[harmonic transition-state theory on RPBE//rev-vdW-DF2] the reaction MoH2Cp2* → MoH2(Cp)* + (Cp)* on Mo(110) (remark: it probably has a faster way to split): log10 of the reverse rate constant in s⁻¹ at 300 °C, per site at unit coverages = 5.6, log10 of the probability of reaction per surface impingement from the gas at 300 °C = 0.0
[harmonic transition-state theory on r²SCAN+rVV10//rev-vdW-DF2] reaction Ti(CH3NCH2)(N(CH3)2)2(Cp)* → Ti(N(CH3)2)2(Cp)* + CH3NCH2* on Si/Ti-terminated C54-TiSi2(131) (axes a < b < c) (remark: the same calculation in rev-vdW-DF2 missed its lab check on barriers; the barrier may be too low, as DFT didn't follow the whole path; an earlier saddle may be higher): log10 of the reverse rate constant in s⁻¹ at 300 °C, per site at unit coverages = -6.2
[harmonic transition-state theory on r²SCAN+rVV10//rev-vdW-DF2] the reaction Rh(CH2CHCHCH2)(Cp)* + O* → Rh(Cp)* + CH2CHCHCH2O* on Rh(211) (remark: the same calculation in rev-vdW-DF2 missed its lab check on barriers; an adsorbate's ring lies on the surface, and has nearly left its metal; the path may rise further; a much lower path may exist; only an estimate, as no saddle converged; the slab's lower magnetic state isn't used): log10 of the reverse rate constant in s⁻¹ at 300 °C, per site at unit coverages = -8.8
[harmonic transition-state theory on r²SCAN+rVV10//rev-vdW-DF2] surface reaction Hf(NH₃)Br₃_ads → HfBr₃_ads + NH₃_ads at the Hf/N-terminated (100) surface of HfN (remark: the same calculation in rev-vdW-DF2 missed its lab check on barriers; a lower minimum than the products' lies just after the saddle): log10 of the reverse rate constant in s⁻¹ at 300 °C, per site at unit coverages = 6.9
[harmonic transition-state theory on RPBE//rev-vdW-DF2] the reaction CH3C* → CH2C* + H* on Al/Cu-terminated θ-CuAl2(101) (remark: the surface itself rearranges): log10 of the reverse rate constant in s⁻¹ at 300 °C, per site at unit coverages = 4.6
[harmonic transition-state theory on RPBE//rev-vdW-DF2] the reaction Ru(Cp)* + O* → Ru(cyclo[CCHCHCHCH])* + OH* on Ru(10-11) (remark: an adsorbate's ring lies on the surface, and has nearly left its metal): log10 of the reverse rate constant in s⁻¹ at 300 °C, per site at unit coverages = 6.4
[harmonic transition-state theory on optB88-vdW//rev-vdW-DF2] reaction Al(EtCp)I2* → Al(EtCp)I* + I* on Al-terminated Ni2Al3(10-11) (remark: the same calculation in rev-vdW-DF2 missed its lab check on barriers): log10 of the reverse rate constant in s⁻¹ at 300 °C, per site at unit coverages = 9.9, log10 of the probability of reaction per surface impingement from the gas at 300 °C = 0.0
[harmonic transition-state theory on optB88-vdW//rev-vdW-DF2] the reaction Ir(C2H4)2(Cp)* + O* → Ir(cyclo[CCHCHCHCH])(C2H4)2* + OH* on Ir(100) (remark: the same calculation in rev-vdW-DF2 missed its lab check on barriers; an adsorbate's ring lies on the surface, and has nearly left its metal; DFT didn't follow the whole path): log10 of the reverse rate constant in s⁻¹ at 300 °C, per site at unit coverages = -17.2
[harmonic transition-state theory on optB88-vdW//rev-vdW-DF2] surface reaction Al(CH₃)₃Cl_ads → Al(CH₃)₃_ads + Cl_ads on single-crystal W(110) (remark: the same calculation in rev-vdW-DF2 missed its lab check on barriers; only an estimate, as no saddle converged; further bonds break past the saddle): log10 of the reverse rate constant in s⁻¹ at 300 °C, per site at unit coverages = 11.5
[harmonic transition-state theory on r²SCAN+rVV10//rev-vdW-DF2] dissociation of adsorbed CHCCHCC into adsorbed CHCC and CHC on mixed Al/Ir-terminated IrAl(110) precovered with 15.6 aluminum atoms per nm², 1.02 nm² cell (remark: the same calculation in rev-vdW-DF2 missed its lab check on clean surfaces' barriers; the surface itself rearranges; the barrier may be too high, as the path starts above the reactants' lowest state; the products may have a lower form, or attract): log10 of the reverse rate constant in s⁻¹ at 300 °C, per site at unit coverages = 7.3
[harmonic transition-state theory on RPBE//rev-vdW-DF2] SiH₃CH₃(ad) → SiH₂CH₃(ad) + H(ad) on Co/Si-terminated CoSi(100) precovered with CH₃ at 6.8 × 10¹⁴ cm⁻², 1.17 nm² cell (remark: the layer rearranges into a higher form than its reference, and a lower one may exist): log10 of the reverse rate constant in s⁻¹ at 300 °C, per site at unit coverages = 10.5
[harmonic transition-state theory on optB88-vdW//rev-vdW-DF2] the reaction H2* + Cl* → HCl* + H* on Al-terminated Al3Ta(110) precovered with 8.6 Cl per nm², 1.4 nm² cell (remark: the same calculation in rev-vdW-DF2 missed its lab check on clean surfaces' barriers; the surface itself rearranges; the layer rearranges into a lower form than its reference; the layer has a lower arrangement that the search missed; may include a further rebuilding of the surface): log10 of the reverse rate constant in s⁻¹ at 300 °C, per site at unit coverages = -2.7
[harmonic transition-state theory on r²SCAN+rVV10//rev-vdW-DF2] the reaction SiH3CH3* → CH3* + SiH3* on Ni/Si-terminated NiSi(111) precovered with 0.6 iPr-dad per nm², 1.54 nm² cell, iPr-dad: 1,4-diisopropyl-1,4-diazabutadiene (remark: the same calculation in rev-vdW-DF2 missed its lab check on clean surfaces' barriers; a lower path, on which other bonds change too, may exist): log10 of the reverse rate constant in s⁻¹ at 300 °C, per site at unit coverages = -15.1, log10 of the reactive sticking probability at 300 °C, assuming no blocking by the layer = -14.9
[harmonic transition-state theory on rev-vdW-DF2] SiH₂I₂(ads) → SiHI₂(ads) + H(ads) on Si-terminated IrSi(011), axes b < a < c, at an F precoverage of 5.1 nm⁻², 1.57 nm² cell (remark: this method missed its lab check on clean surfaces' barriers; the saddle is mainly another motion than the bond's breaking): log10 of the reverse rate constant in s⁻¹ at 300 °C, per site at unit coverages = -2.8
[harmonic transition-state theory on optB88-vdW//rev-vdW-DF2] reaction SiH3CH3* → CH3* + SiH3* on Si-terminated Mo3Si(110) precovered with 7.4 CH3 per nm², 1.35 nm² cell (remark: the same calculation in rev-vdW-DF2 missed its lab check on clean surfaces' barriers; the layer rearranges into a lower form than its reference; the layer has a lower arrangement that the search missed; the layer rearranges into a higher form than its reference, and a lower one may exist): log10 of the reverse rate constant in s⁻¹ at 300 °C, per site at unit coverages = 10.0
[harmonic transition-state theory on optB88-vdW//rev-vdW-DF2] reaction dmap* → CH3N(CH3)CH2C(CH3)O* + H* on Al/Ni-terminated NiAl(110) precovered with 6.4 O per nm², 0.94 nm² cell, dmap: 1-dimethylamino-2-propoxide (remark: the same calculation in rev-vdW-DF2 missed its lab check on clean surfaces' barriers; the surface itself rearranges; the layer rearranges into a higher form than its reference, and a lower one may exist; the barrier may be too high, as the path starts above the reactants' lowest state; the search may have missed a lower arrangement of the layer): log10 of the reverse rate constant in s⁻¹ at 300 °C, per site at unit coverages = 8.7
[harmonic transition-state theory on rev-vdW-DF2] TaF* → Ta* + F* on TaSi₂(101̄2), Si termination, Cl precoverage 3.9 nm⁻², 1.53 nm² cell (remark: this method missed its lab check on clean surfaces' barriers; an adsorbed state may be short-lived): log10 of the reverse rate constant in s⁻¹ at 300 °C, per site at unit coverages = 11.3
[harmonic transition-state theory on r²SCAN+rVV10//rev-vdW-DF2] the reaction Ni(EtCp)* + O* → Ni(cyclo[C(CHCH3)CHCHCHCH])* + OH* on Ni(111) (remark: the same calculation in rev-vdW-DF2 missed its lab check on barriers; an adsorbate's ring lies on the surface, and has nearly left its metal; the barrier may be too low, as DFT didn't follow the whole path): log10 of the reverse rate constant in s⁻¹ at 300 °C, per site at unit coverages = 7.3
[harmonic transition-state theory on RPBE//rev-vdW-DF2] cyclo[CH₂CH₂CH₂CH₂CH₂CH₂CH₂CH₂]* + * → cyclo[CH₂CH₂CH₂CH₂CH₂CH₂CH₂CH]* + H* on Al/Cu-terminated CuAl(001) of the η2 phase, Miller indices referred to axes with b < c < a: log10 of the reverse rate constant in s⁻¹ at 300 °C, per site at unit coverages = 0.8, log10 of the probability of reaction per surface impingement from the gas at 300 °C = -19.7
[harmonic transition-state theory on rev-vdW-DF2] SiH₃Cl* dissociation to SiH₃* + Cl* on the (100) face of Ni-terminated δ-Ni₂Si, axes chosen so that b < a < c, carrying 13.4 Si per nm², 1.05 nm² cell (remark: this method missed its lab check on clean surfaces' barriers; the surface itself rearranges): log10 of the reverse rate constant in s⁻¹ at 300 °C, per site at unit coverages = -3.8
[harmonic transition-state theory on optB88-vdW//rev-vdW-DF2] SiH₃Cl(ads) → SiH₃(ads) + Cl(ads) on Si-terminated PtSi(011), axes b < a < c, at an Pt precoverage of 17.7 nm⁻², 1.58 nm² cell (remark: the same calculation in rev-vdW-DF2 missed its lab check on clean surfaces' barriers; a bond is so stretched that an adsorbate may be little more than its pieces; the path may rise further; only an estimate, as no saddle converged; further bonds break past the saddle): log10 of the reverse rate constant in s⁻¹ at 300 °C, per site at unit coverages = 3.2
[harmonic transition-state theory on r²SCAN+rVV10//rev-vdW-DF2] elementary step *SiCl₄ → *SiCl₃ + *Cl over Sc/Si-terminated ScSi(010) (lattice parameters ordered c < a < b) (remark: the same calculation in rev-vdW-DF2 missed its lab check on barriers; it probably has a faster way to split; no saddle, as the path falls straight to the products; a reactant or product has no intact minimum): log10 of the reverse rate constant in s⁻¹ at 300 °C, per site at unit coverages = -20.6
[harmonic transition-state theory on RPBE//rev-vdW-DF2] the reaction Si3H8* → SiH3SiH2SiH2* + H* on Ru/Si-terminated CsCl-type RuSi(110) precovered with 7.2 Cl per nm², 0.97 nm² cell (remark: the surface itself rearranges; the layer rearranges into a higher form than its reference, and a lower one may exist; the barrier may be too high, as the path starts above the reactants' lowest state; the saddle has no imaginary mode on a rigid slab; the saddle is mainly another motion than the bond's breaking): log10 of the reverse rate constant in s⁻¹ at 300 °C, per site at unit coverages = 13.1
[harmonic transition-state theory on r²SCAN+rVV10//rev-vdW-DF2] WO₂* dissociation to WO* + O* over Si-precovered, Si-terminated tetragonal WSi₂(112) (16.9 adatoms/nm²), 1.24 nm² cell (remark: the same calculation in rev-vdW-DF2 missed its lab check on clean surfaces' barriers; the surface itself rearranges; the layer rearranges into a lower form than its reference; the layer has a lower arrangement that the search missed): log10 of the reverse rate constant in s⁻¹ at 300 °C, per site at unit coverages = 2.4